{"formula": "Ca5GeSi2", "sg": "I4/mcm", "xc": "DFT-r2SCAN", "net magnetic moment μ [Bohr magnetons per atom]": 0.0}